Computed values

[PET-OMat-S (machine-learned potential)] Pt4GeSi (space group P-6m2) (remark: without LO-TO splitting): ω_max(Γ) = 329 cm⁻¹
[PBEsol] tetragonal BaAl2TiO6 (space group I-42m): theoretical minimum direct band gap = 1.777 eV